Calculated properties

Task: estimate the r²SCAN ΔSCF on r²SCAN+rVV10 geometries result for a C atom (in C2H5N; bonded to 2 H and N) of the adsorbed product of the step NMe2* → MeN=CH2* + H* (earlier: NMe2 is adsorbed alone) on bare Cu(111) (coverage 1.14 per nm²) (remark: not checked against measurements; the product may have lower forms).
Answer: core-level C 1s binding-energy shift (relative to C bonded to 3 H and N in gaseous HNMe2, after adding the adsorbate-free surface's work function) -1.54 eV, initial-state part of the C 1s shift (relative to C bonded to 3 H and N in gaseous HNMe2, after adding the adsorbate-free surface's work function) 2.58 eV and final-state (screening) part of the C 1s shift (relative to C bonded to 3 H and N in gaseous HNMe2, after adding the adsorbate-free surface's work function) -4.12 eV

Task: estimate the HSE06 ΔSCF result for a C atom (bonded to 1 C at 1.64 Å and 3 Si at 1.90 to 1.94 Å; 1.7 Å from the defect's centre; 1.3 Å into the 4H-SiC from the interface at the Si face (0001) of 4H-SiC) at a regular C-C bond with added F (charge -1; 0.2 Å into the 4H-SiC from the interface at the Si face (0001) of 4H-SiC) in a stack of SiO2 on 4H-SiC(0001) and (000-1) (model 4) (remark: atoms' shifts narrowly missed their lab check; one small model of the interface; the passivant doesn't stay bonded at the defect).
Answer: C 1s core-level shift relative to the mean binding energy inside defect-free 4H-SiC 0.30 eV

Task: estimate the PBEsol ΔSCF on r²SCAN+rVV10 geometries result for a C atom (in CH3; bonded to 3 H, and to Ge of the surface) of reacted AlMe2(OiPr) (split into C4H10AlClO (with Cl from the slab, with no bond to the surface) and CH3 (on Ge)) on Cl-terminated Si0.5Ge0.5(100)-(2×1) (one Cl per dimer atom) (areal coverage of 0.82 per square nanometer) (remark: not checked against measurements; one random arrangement of the alloy; other products may be lower).
Answer: C 1s core-level shift with respect to C bound to 3 H and Al in gaseous dimethylaluminum isopropoxide -0.21 eV

Q: What does PBEsol ΔSCF on r²SCAN+rVV10 geometries give for a C atom (bonded to 2 F and 2 C; one of 4 alike) of intact adsorbed octafluorocyclobutane on hydroxylated (-111) surface of monoclinic ZrO2 with 4.5 bridging OH groups per nm² (areal coverage of 0.75 per square nanometer) (remark: not checked against measurements)?
A: The core-level C 1s binding-energy shift (relative to C bonded to 2 F and 2 C in gaseous C4F8) is -0.63 eV.

Task: estimate the PBEsol ΔSCF on r²SCAN geometries result for C on N's site next to Si on B's site in BN (F-43m) (charge 0, atom: C with 3 B at 1.55 Å and 1 Si at 1.69 Å, part of the defect) (remark: such values missed their lab check).
Answer: C 1s core-level binding energy shift relative to substitutional C on the N site in charge state -1 1.13 eV

Task: estimate the RPBE ΔSCF on r²SCAN+rVV10 geometries result for a C atom (bonded to H and 2 O) of intact adsorbed HCOOH on bare Pd(111) surface (areal coverage of 0.95 per square nanometer) (remark: not checked against measurements).
Answer: work-function-corrected C 1s binding-energy shift (φ of the adsorbate-free surface added) relative to C coordinated by H and 2 O in the free HCOOH molecule -3.01 eV

Task: estimate the PBEsol ΔSCF on r²SCAN+rVV10 geometries result for a C atom (in a molecule with no bond to the surface; bonded to 3 H and C; one of 4 alike) of intact adsorbed Hf(NEtMe)4 on hydroxylated α-Al2O3 (0001) facet with bridge-bonded OH at a surface concentration of 15.3/nm² (areal coverage of 0.73 per square nanometer) (remark: not checked against measurements).
Answer: C 1s XPS chemical shift with respect to C bonded to 3 H and one C in gaseous tetrakis(ethylmethylamido)hafnium -0.40 eV

Q: What does all-electron r²SCAN ΔSCF on r²SCAN+rVV10 geometries give for a C atom (bonded to H and 2 C; C-C 1.35 to 1.46 Å; the lower in binding energy of 2 such) of gaseous 1-methylcyclopentadiene (MeCpH) (free molecule)?
A: The C 1s binding energy shift relative to C bonded to 4 H in gas-phase CH4 is -0.95 eV.

Task: estimate the RPBE ΔSCF on r²SCAN+rVV10 geometries result for a C atom (in C6H18N3Ti; bonded to 3 H and N; C-N 1.46 Å; one of 5 alike) of the adsorbed product of the step Ti(NMe2)4 → Ti(NMe2)3* + NMe2* on bare Mo(110) surface (areal coverage of 0.89 per square nanometer) (remark: not checked against measurements; the product may have lower forms).
Answer: core-level C 1s binding-energy shift (relative to C bonded to 3 H and N in gaseous Ti(NMe2)4, a mean over 8 such atoms, after adding the adsorbate-free surface's work function) -0.70 eV

Task: estimate the RPBE ΔSCF on r²SCAN+rVV10 geometries result for a C atom (bonded to 3 H and C; one of 2 alike) of intact adsorbed iPrOH on pristine RuAl (110) facet (areal coverage of 1.00 per square nanometer) (remark: not checked against measurements).
Answer: core-level C 1s binding-energy shift (relative to C bonded to 3 H and C in gaseous iPrOH, a mean over 2 such atoms, after adding the adsorbate-free surface's work function) -1.24 eV

Q: What does PBEsol ΔSCF on r²SCAN geometries give for a C atom occupying an O lattice site complexed with a Sr atom occupying a Hf lattice site (C_O–Sr_Hf) in monoclinic HfO2 (charge +2, on the O site with 3 Hf at 2.04 to 2.14 Å, atom: C with 2 O at 1.30 to 1.35 Å and 2 Hf at 2.38 to 2.58 Å, part of the defect) (remark: such values missed their lab check; less sure, as charge may have moved towards the hole)?
A: The ΔEB(C 1s) relative to C_i (q = +4) is -3.51 eV.

Task: estimate the HSE06 ΔSCF on r²SCAN+rVV10 geometries result for a C atom (in C7H18NSi, which has no bond to the surface; bonded to 3 H and Si; C-Si 1.85 Å; one of 2 alike) of reacted trimethyl(pyrrolidino)silane (turned into C7H18NSi (with H from the slab, with no bond to the surface)) on hydroxylated anatase TiO2(001), with 4.7 terminal OH per nm² (coverage 0.78 per nm²) (remark: not checked against measurements; the real surface's full reconstruction is left out; other products may be lower).
Answer: core-level C 1s binding-energy shift (relative to C bonded to 3 H and Si in gaseous SiMe3(NC4H8)) 0.82 eV

Q: What does RPBE ΔSCF on r²SCAN+rVV10 geometries give for a C atom (in C6H18N3Si; bonded to 3 H and N; 5.1 Å above the adsorbate-free surface's top heavy atom; one of 5 alike) of reacted SiH(NMe2)3 (split into C6H18N3Si (on Ta) and H (on Ta)) on bare Ta(110) surface (areal coverage of 0.81 per square nanometer) (remark: not checked against measurements; other products may be lower; the hole is probably overscreened in this small cell; a charge-transfer final state, so the main line may lie higher)?
A: The EB(C 1s) + Φ(adsorbate-free surface) − EB(C 1s, C bonded to 3 H and N in gas-phase SiH(NMe2)3) is -0.13 eV.

Q: What does PBEsol ΔSCF on r²SCAN+rVV10 geometries give for a C atom (bonded to 2 H and 2 C) of intact adsorbed (3-dimethylaminopropyl)dimethylindium on a-InGaZnO4 with OH coverage of 6.9 nm⁻² (areal coverage of 0.86 per square nanometer) (remark: not checked against measurements; one small patch, and a learned potential made the glass; the surface is metastable, as it has a lower form; partly dissociated, with a bond stretched by over 18%; a bond of the surface opens)?
A: The core-level C 1s binding-energy shift (relative to C bonded to 2 H and 2 C in gaseous InMe2(dmp)) is -0.89 eV.

Q: What does r²SCAN ΔSCF on r²SCAN+rVV10 geometries give for a C atom (bonded to 3 F and C; C-F 1.34 to 1.35 Å, C-C 1.53 Å) of intact adsorbed hexafluoroacetylacetone (enol) on pristine GaAs (110) facet (areal coverage of 0.74 per square nanometer) (remark: not checked against measurements)?
A: The C 1s XPS chemical shift vs. gas-phase Hhfac (reference C bound to 3 F and C, heavy-neighbor distances 1.32, 1.34, 1.35 and 1.54 Å) is -2.18 eV, the initial-state part of the C 1s shift (relative to C bonded to 3 F and C in gaseous Hhfac, 1.32, 1.34, 1.35 and 1.54 Å from its heavy neighbours) is -0.92 eV and the final-state (screening) part of the C 1s shift (relative to C bonded to 3 F and C in gaseous Hhfac, 1.32, 1.34, 1.35 and 1.54 Å from its heavy neighbours) is -1.26 eV.

Q: What does r²SCAN ΔSCF on r²SCAN+rVV10 geometries give for a C atom (bonded to H, 2 C and Pt) of intact adsorbed Pt(MeCp)Me3 on O-precovered Ru(0001) (0.25 ML, hcp sites, 2×2) (areal coverage of 0.99 per square nanometer) (remark: not checked against measurements; partly dissociated, with a bond stretched by over 18%)?
A: The core-level C 1s binding-energy shift (relative to C bonded to H, 2 C and Pt in gaseous Pt(MeCp)Me3, 1.41, 1.43 and 2.33 Å from its heavy neighbours, after adding the adsorbate-free surface's work function) is -1.46 eV, the initial-state part of the C 1s shift (relative to C bonded to H, 2 C and Pt in gaseous Pt(MeCp)Me3, 1.41, 1.43 and 2.33 Å from its heavy neighbours, after adding the adsorbate-free surface's work function) is 1.13 eV and the final-state (screening) part of the C 1s shift (relative to C bonded to H, 2 C and Pt in gaseous Pt(MeCp)Me3, 1.41, 1.43 and 2.33 Å from its heavy neighbours, after adding the adsorbate-free surface's work function) is -2.59 eV.

Q: What does RPBE ΔSCF on r²SCAN+rVV10 geometries give for a C atom (in C4CoO4; bonded to O and Co, and to Co and Si of the surface) of reacted Co2(CO)8 (split into 2 × C4CoO4 (on Co and Si)) on pristine CoSi2(111) terminated by a complete Si–Co–Si triple layer (areal coverage of 0.91 per square nanometer) (remark: not checked against measurements; other products may be lower)?
A: The core-level C 1s binding-energy shift (relative to C bonded to O and Co in gaseous Co2(CO)8, a mean over 6 such atoms, after adding the adsorbate-free surface's work function) is -2.95 eV.

Task: estimate the HSE06 ΔSCF on r²SCAN+rVV10 geometries result for a C atom (in CHO2; bonded to H and 2 O) of reacted HCOOH (split into CHO2 (on Zn) and H (on O)) on wurtzite (B4) ZnO with a bare (10-10) surface (areal coverage of 0.75 per square nanometer) (remark: not checked against measurements; other products may be lower; less sure, as electrons probably drifted into a level that the hole pulls down).
Answer: C 1s core-electron binding energy shift (ΔCEBE) from C attached to H and 2 O in gaseous HCOOH -1.97 eV

Q: What does r²SCAN ΔSCF on r²SCAN+rVV10 geometries give for a C atom (bonded to 3 H and N; one of 8 alike) of intact adsorbed Ti(NMe2)4 on F-terminated Si(100)-(2×1) (one F per dimer atom) (areal coverage of 0.85 per square nanometer) (remark: not checked against measurements; partly dissociated, with a bond stretched by over 18%; at best metastable, as a reacted form is lower)?
A: The core-level C 1s binding-energy shift relative to C bonded to 3 H and N in gaseous Ti(NMe2)4, a mean over 8 such atoms is 0.96 eV, the initial-state part of the C 1s shift (relative to C bonded to 3 H and N in gaseous Ti(NMe2)4, a mean over 8 such atoms) is 1.85 eV and the final-state (screening) part of the C 1s shift (relative to C bonded to 3 H and N in gaseous Ti(NMe2)4, a mean over 8 such atoms) is -0.89 eV.

Task: estimate the HSE06 ΔSCF on r²SCAN+rVV10 geometries result for a C atom (in C5MoO5; bonded to O and Mo, and to N of the surface; C-O 1.27 Å, C-Mo 2.06 Å, C-surface N 1.44 Å) of reacted Mo(CO)6 (split into C5MoO5 (on N and Si) and CO (on N and Si)) on clean (0001) surface of β-Si3N4 (areal coverage of 0.67 per square nanometer) (remark: not checked against measurements; the surface is metastable, as it has a lower form; other products may be lower; less sure, as electrons probably drifted into a level that the hole pulls down).
Answer: core-electron binding-energy shift of C 1s relative to C bonded to O and Mo in molybdenum hexacarbonyl vapour -0.77 eV

Task: estimate the PBEsol ΔSCF on r²SCAN+rVV10 geometries result for a C atom (bonded to 3 H and C; one of 4 alike) of intact adsorbed Hf(NEtMe)4 on pristine MgO (100) facet (areal coverage of 0.71 per square nanometer) (remark: not checked against measurements).
Answer: C 1s XPS chemical shift with respect to C bonded to 3 H and one C in gaseous tetrakis(ethylmethylamido)hafnium -0.85 eV

Task: estimate the PBEsol ΔSCF on r²SCAN+rVV10 geometries result for a C atom (in C2H6Al; bonded to 3 H and Al; one of 2 alike) of the adsorbed product of the step S-H* + AlMe3 → S-AlMe2* + CH4 on Ge(100)-(2×1) with one SH and one H coadsorbed on each dimer in a non-alternating arrangement along the row (areal coverage of 0.78 per square nanometer) (remark: not checked against measurements; the product may have lower forms).
Answer: C 1s core-level shift (CLS) referenced to C coordinated by 3 H and Al in the free AlMe3 molecule -1.35 eV

Task: estimate the r²SCAN ΔSCF on r²SCAN+rVV10 geometries result for a C atom (in C5H5F3O2; bonded to 3 H and C) of reacted trifluoroacetylacetone (enol) (turned into C6H8F3O2 (with CH3 from the slab, on Si)) on α-cristobalite SiO2 (101) with a trimethylsiloxy grafting density of 2.4 nm⁻² and a surface OH density of 2.4 nm⁻² (areal coverage of 0.61 per square nanometer) (remark: not checked against measurements; one of several forms of this termination; other products may be lower).
Answer: core-level C 1s binding-energy shift (relative to C bonded to 3 H and C in gaseous Htfac) -1.55 eV, initial-state part of the C 1s shift (relative to C bonded to 3 H and C in gaseous Htfac) -0.99 eV and final-state (screening) part of the C 1s shift (relative to C bonded to 3 H and C in gaseous Htfac) -0.56 eV

Task: estimate the CCSD(T) with a fixed core hole on r²SCAN+rVV10 geometries result for a C atom (bonded to 2 H, N and C; one of 2 alike) of gaseous pyrrolidine (free molecule).
Answer: C 1s binding energy shift relative to C bonded to 4 H in gas-phase CH4 0.32 eV